First-principles data

crystal	space group	case	functional	remark	result
ZrF$_{4}$(s)	C2/c	etch reaction ZrF4(s) + CH3OH(g) → ZrF3(OCH3)(g) + HF(g)	RPBE//r2SCAN+rVV10	only r2SCAN+rVV10 has a lab check's verdict	overall reaction energy, normalised to the number of atoms removed 0.79 eV
a-HfO$_{2}$ on a-InGaZn$_{4}$O$_{7}$	-	Ga atom (bonded to 3 O at 1.86 to 1.90 Å and 1 N at 1.96 Å; bonded to the added N; 0.3 Å into the amorphous InGaZn4O7 from the interface) at an O vacancy with added NH (charge +4; 0.4 Å into the amorphous InGaZn4O7 from the interface) in a stack	HSE06 ΔSCF	atoms' shifts narrowly missed their lab check; one small model of the interface; includes a wider rearrangement of the stack; atoms move off their sites; the passivant doesn't stay bonded at the defect	ΔBE(Ga 2p) vs. the interior mean of defect-free amorphous InGaZn$_{4}$O$_{7}$ 0.42 eV
gas-phase reaction ZnMe(Me-amd) → ZnMe + Me-amd	-	Me-amd: N,N'-dimethylacetamidinato	CCSD(T)//PBE0-D3(BJ)	not checked against measurements; the program warned about an electronic state	bond-breaking enthalpy at 298 K 396.5 kJ mol⁻¹
Si$_{3}$N$_{4}$ (amorphous, surface F: 4.3 nm⁻², surface NH: 4.3 nm⁻²)	-	etch step (*N)2SiF2 + HCl(g) → (*N)SiClF2 + *NH (HCl breaking the Si-N back bond; once the site has reacted with 1 HF), at the Si that starts bonded to F at 1.58, F at 1.58, N at 1.72 and N at 1.74 Å, whose 1.72 Å bond breaks, 1.16 nm² cell	rev-vdW-DF2//r2SCAN+rVV10	r2SCAN+rVV10 missed its lab check on barriers; its edge-sharing tetrahedra may be unusually reactive; one patch of a glass that a learned potential made; one site of one small amorphous model; the surface is metastable, as it has a lower form	activation barrier relative to the adsorbed reactants 1.03 eV; relative TS energy (separated reactants = 0) 0.72 eV; E$_{a}$ (reverse) 0.94 eV